DFT results

orthorhombic FeNi4 in Immm, orthorhombic by EAM (force field) → G_Hill 110.9 GPa, polycrystalline Young's modulus (Hill) 286.2 GPa, Poisson's ratio (Voigt–Reuss–Hill average) 0.290, longitudinal wave velocity of the polycrystalline aggregate 6.420 km/s, polycrystalline transverse sound velocity 3.489 km/s, θ_D from the mean sound velocity 527.6 K
Hf2V2C3N in Pmmm by PET-OMat-S (machine-learned potential) → G_Hill 184.8 GPa, polycrystalline Young's modulus (Hill) 443.3 GPa, Poisson's ratio (Voigt–Reuss–Hill average) 0.199, longitudinal wave velocity of the polycrystalline aggregate 7.117 km/s, polycrystalline transverse sound velocity 4.361 km/s, θ_D from the mean sound velocity 647.0 K
cubic CuGaAl in F-43m, cubic by MACE-MPA-0 (machine-learned potential) → G_Hill 36.03 GPa, polycrystalline Young's modulus (Hill) 94.87 GPa, c11 123.8 GPa, c12 67.35 GPa, c44 42.40 GPa, Poisson's ratio (Voigt–Reuss–Hill average) 0.317
hexagonal SrPdSb in P63/mmc, hexagonal by PET-OMAD-S (machine-learned potential) → G_Hill 19.68 GPa, polycrystalline Young's modulus (Hill) 52.95 GPa, c11 112.8 GPa, c12 85.56 GPa, c13 30.30 GPa, c33 57.82 GPa
rhombohedral BaBi2ZrO6 in R-3, rhombohedral by MACE-MPA-0 (machine-learned potential) → G_Hill 28.87 GPa, polycrystalline Young's modulus (Hill) 74.67 GPa, c11 112.7 GPa, c12 66.50 GPa, c13 20.22 GPa, c33 109.8 GPa
cubic Hf3SiO8 in P-43m, cubic by PBEsol → G_Hill 100.3 GPa, polycrystalline Young's modulus (Hill) 265.9 GPa, c11 420.9 GPa, c12 170.9 GPa, c44 86.52 GPa
orthorhombic Ti2WAl3 in Cmmm, orthorhombic by PBEsol → G_Hill 68.10 GPa, polycrystalline Young's modulus (Hill) 176.4 GPa, Poisson's ratio (Voigt–Reuss–Hill average) 0.295, longitudinal wave velocity of the polycrystalline aggregate 6.011 km/s, polycrystalline transverse sound velocity 3.242 km/s, θ_D from the mean sound velocity 433.1 K
rhombohedral K4ZnBi2 in R-3m, rhombohedral by PET-OMAD-S (machine-learned potential) → G_Hill 5.70 GPa, polycrystalline Young's modulus (Hill) 14.70 GPa, c11 21.28 GPa, c12 7.59 GPa, c13 4.58 GPa, c33 28.37 GPa
L12 AgCu3 in Pm-3m by PBEsol → G_Hill 51.10 GPa, polycrystalline Young's modulus (Hill) 137.7 GPa, c11 186.8 GPa, c12 131.9 GPa, c44 77.34 GPa, Poisson's ratio (Voigt–Reuss–Hill average) 0.347
monoclinic LuHTeSe in Pm, monoclinic by PET-MAD-S 1.6+D3(BJ) (machine-learned potential) → G_Hill 19.87 GPa, polycrystalline Young's modulus (Hill) 47.35 GPa, Poisson's ratio (Voigt–Reuss–Hill average) 0.192
IrPTe in Pca21 by PET-MAD-S 1.6 (machine-learned potential) → G_Hill 98.53 GPa, polycrystalline Young's modulus (Hill) 240.9 GPa, Poisson's ratio (Voigt–Reuss–Hill average) 0.222, longitudinal wave velocity of the polycrystalline aggregate 5.158 km/s, polycrystalline transverse sound velocity 3.082 km/s, θ_D from the mean sound velocity 382.5 K
Hf3GeO8 in P-43m by PET-OMAD-S (machine-learned potential) → G_Hill 94.60 GPa, polycrystalline Young's modulus (Hill) 250.8 GPa, c11 391.6 GPa, c12 164.2 GPa, c44 83.64 GPa, Poisson's ratio (Voigt–Reuss–Hill average) 0.326
rhombohedral Al2C3N6 in R-3c, rhombohedral by SevenNet-l3i5 (machine-learned potential) → G_Hill 49.89 GPa, polycrystalline Young's modulus (Hill) 129.6 GPa, c11 128.7 GPa, c12 53.06 GPa, c13 71.74 GPa, c33 475.7 GPa
monoclinic Ca3S2BrCl in Cm, monoclinic by r2SCAN → G_Hill 20.30 GPa, polycrystalline Young's modulus (Hill) 50.63 GPa, Poisson's ratio (Voigt–Reuss–Hill average) 0.247, longitudinal wave velocity of the polycrystalline aggregate 4.830 km/s, polycrystalline transverse sound velocity 2.800 km/s
tetragonal ordered Si0.5Ge0.25Sn0.25 in P-4m2, tetragonal by PET-OMAD-S (machine-learned potential) → G_Hill 36.15 GPa, polycrystalline Young's modulus (Hill) 91.68 GPa, c11 120.3 GPa, c12 28.16 GPa, c13 49.13 GPa, c33 98.89 GPa
RuPdP in P4/nmm by MACE-MPA-0 (machine-learned potential) → G_Hill 41.44 GPa, polycrystalline Young's modulus (Hill) 113.3 GPa, c11 200.3 GPa, c12 97.50 GPa, c13 102.5 GPa, c33 298.6 GPa
monoclinic PbMgCd2Zn2Se6 in Cm, monoclinic by PET-OMat-S (machine-learned potential) → G_Hill 13.95 GPa, polycrystalline Young's modulus (Hill) 37.07 GPa, Γ-point frequency of the computational cell's topmost phonon branch 283.7 cm⁻¹, Poisson's ratio (Voigt–Reuss–Hill average) 0.328, longitudinal wave velocity of the polycrystalline aggregate 3.214 km/s, polycrystalline transverse sound velocity 1.624 km/s
chalcopyrite CdGeP2 in I-42d by r2SCAN → G_Hill 39.22 GPa, polycrystalline Young's modulus (Hill) 100.1 GPa, c11 113.5 GPa, c12 53.98 GPa, c13 58.59 GPa, c33 100.6 GPa
rhombohedral KRb2Cu3P2 in R-3m, rhombohedral by PET-OMAD-S (machine-learned potential) → G_Hill 7.36 GPa, polycrystalline Young's modulus (Hill) 20.10 GPa, c11 37.21 GPa, c12 11.96 GPa, c13 20.73 GPa, c33 50.69 GPa
trigonal MgHg2STe2 in P3m1, trigonal by PET-OMat-S (machine-learned potential) → G_Hill 13.97 GPa, polycrystalline Young's modulus (Hill) 37.27 GPa, c11 60.92 GPa, c12 28.09 GPa, c13 23.81 GPa, c33 62.85 GPa
monoclinic Co2SbAsSe2 in P21, monoclinic by PBEsol → G_Hill 91.25 GPa, polycrystalline Young's modulus (Hill) 222.7 GPa, Poisson's ratio (Voigt–Reuss–Hill average) 0.221, longitudinal wave velocity of the polycrystalline aggregate 5.640 km/s, polycrystalline transverse sound velocity 3.377 km/s
tetragonal Al2Ir in P4/mmm, tetragonal by PET-OMAD-S (machine-learned potential) → G_Hill 76.34 GPa, polycrystalline Young's modulus (Hill) 195.7 GPa, Γ-point frequency of the computational cell's topmost phonon branch 463.4 cm⁻¹, Poisson's ratio (Voigt–Reuss–Hill average) 0.282, longitudinal wave velocity of the polycrystalline aggregate 5.578 km/s, polycrystalline transverse sound velocity 3.074 km/s
monoclinic Ca4Co4BCSi2 in C2/m, monoclinic by PET-OMat-S (machine-learned potential) → G_Hill 31.81 GPa, polycrystalline Young's modulus (Hill) 84.67 GPa, Γ-point frequency of the computational cell's topmost phonon branch 919.6 cm⁻¹, Ca2Co2CSi–Ca2Co2BSi mixing energy (Immm endmembers as reference) 0.902 meV/atom, Poisson's ratio (Voigt–Reuss–Hill average) 0.331, longitudinal wave velocity of the polycrystalline aggregate 5.810 km/s
tetragonal AgPN2 in I-42d, tetragonal by PET-OMat-S (machine-learned potential) → G_Hill 82.34 GPa, polycrystalline Young's modulus (Hill) 213.3 GPa, c11 283.5 GPa, c12 95.97 GPa, c13 140.3 GPa, c33 243.4 GPa